When LiInC (space group F-43m) is calculated with PET-OMat-S+D3(BJ) (machine-learned potential), the longitudinal wave speed c$_{L}$ in a polycrystal is 5.639 km/s, the transverse sound velocity v$_{t}$ of the polycrystalline aggregate is 3.468 km/s and the Debye temperature Θ$_{D}$ from the average sound velocity is 486.7 K.